DFT results

cubic HgI (space group Pm$\bar{3}$m, #221), 0.5 GPa by RPA@r2SCAN -> enthalpy relative to the I4/mmm phase 293.9 meV atom⁻¹